Computed values

formula; space group; method; lattice parameter along the a axis [angstrom]; lattice parameter c [angstrom]; density [g cm⁻³]; average nearest-neighbor distance [angstrom]; shortest bond length from Cr to its first coordination sphere [angstrom]; maximum first-shell Cr–neighbour separation r_max [angstrom]; lab value
TaCr₂; #194; GGA-PBEsol; 4.839; 7.964; 11.72; 2.535; 2.372; 2.467; a = 4.93, c = 8.07 Å (C14), density 11.2 g/cm³ (C14)